{"formula": "gaseous Co(CO)(NO)(thf)", "case": "name: carbonyl(nitrosyl)(tetrahydrofuran)cobalt", "xc": "PBE0-D3(BJ)//ωB97X-D3(BJ)", "remark": "not checked against measurements; not a one-electron transition, so may not be a spectrum's first strong band", "vertical detachment energy of the anion (weakly bound fragments) [eV]": 2.23}